Calculated properties

At the r2SCAN, against HSE06's band edges level, the point defect Mn_{Ga} in wurtzite gallium(III) nitride in P63mc shows a defect's donor level, below the conduction-band bottom of 1.84 eV, a defect's acceptor level, above the valence-band top of 2.10 eV and a defect's deepest level, from the nearer band edge of 1.36 eV.